Computed values

* GaIn₃Se₃S in P3m1, (0001) in-plane biaxial strain of -1%: LDA calculated band gap 0.5 eV
* TiRuSrBaO₆ in F-43m: PBE (remark: doubtful) density of states within about 0.2 eV of the Fermi level 0.245 states/eV per atom, largest spin moment on one atom 1.061 μB